1. Ge monovacancy near the interface between GeO<sub>2</sub> and Ge(001), 0.9 Å into the Ge from interface 1, at a site bonded to 2 Ge + 2 O: HISS (remark: one site in one model; shallow levels aren't counted; the defect moves or rebonds away from this site; includes a wider rearrangement of the stack) equilibrium charge state for any Fermi level position in the Ge gap 0.00 e